Computed values

Si5Ge3C2 [Cm], at 6 GPa by r2SCAN -> longest distance from Si to its first shell of neighbours 2.318 Å, change in volume -4.754 %
cubic double perovskite barium iron molybdate, under biaxial strain of -2.4% in the (110) plane, other dimensions fixed by PBEsol+DMFT -> theoretical band gap 0.00 eV